the (101̄0) La₃AuAl₃Si₂ surface [P6̄2m, #189] (film 6.2 angstroms in thickness) was studied in PBEsol, where its surface energy equals 1.09 J/m². Within r²SCAN, the (100) surface of Zr3Ga5 [Cmcm] (8.8 Å film) is found to have a surface energy of 2.04 J/m². Within HISS, the (100) surface of TaRuCo2 [I4/mmm] (7.4 Å film) (remark: doubtful: it includes the strain energy of another functional's geometry) is found to have a surface energy of 3.41 J/m². the (100) YWN₃ surface [Ama2, #40] (film 3.7 angstroms in thickness) was studied in HSE06, where its surface energy equals 1.21 J/m². Within r²SCAN, the (100) surface of Mg4Zr5 [I4/mmm] (18.8 Å film) is found to have a surface energy of 1.58 J/m². the (100) BeAg₂SnSe₄ surface [I4̄, #82] (film 11.8 angstroms in thickness) was studied in r2SCAN+rVV10 (remark: doubtful: it includes the strain energy of another functional's geometry), where its surface energy equals 0.88 J/m². The (010) surface of KCaBrI2 [P21/m] (6.9 Å film) was studied in LDA (remark: doubtful: it includes the strain energy of another functional's geometry), where its surface energy equals 0.36 J/m². The (10-10) surface of Rb2LiRhBr6 [P-3m1] (18.9 Å film) was studied in HSE06, where its surface energy equals 0.09 J/m². Within PET-OMat-S (machine-learned potential), the (001) Ba₂Si surface [Pnma, #62] (film 14.9 angstroms in thickness) is found to have a surface energy of 0.31 J/m². Within LAK, the (001) TlCl surface [Fm3̄m, #225] (film 15.8 angstroms in thickness) (remark: doubtful: it includes the strain energy of another functional's geometry) is found to have a surface energy of 0.14 J/m². The (10-10) surface of FeCo5 [P-62m] (3.7 Å film) was studied in PBEsol, where its surface energy equals 2.90 J/m². Within HSE12s, the (001) Au₃In₂Bi₂ surface [C2/m, #12] (film 5.7 angstroms in thickness) (remark: doubtful: it includes the strain energy of another functional's geometry) is found to have a surface energy of 0.23 J/m². Within vdW-DF2, the (001) MnCo₈ surface [I4/mmm, #139] (film 6.9 angstroms in thickness) (remark: doubtful: it includes the strain energy of another functional's geometry) is found to have a surface energy of 1.88 J/m². the (100) MgPd₈ surface [I4/mmm, #139] (film 12.4 angstroms in thickness) was studied in r2SCAN+SOC (remark: doubtful: it includes the strain energy of another functional's geometry), where its surface energy equals 1.83 J/m². The (010) surface of TaV5C6 [C2/m] (13.3 Å film) was studied in PBEsol, where its surface energy equals 3.35 J/m². Within rev-vdW-DF2, the (101̄1) Pd₂AuSi₄ surface [R3̄m, #166] (film 10.0 angstroms in thickness) (remark: doubtful: it includes the strain energy of another functional's geometry) is found to have a surface energy of 1.05 J/m².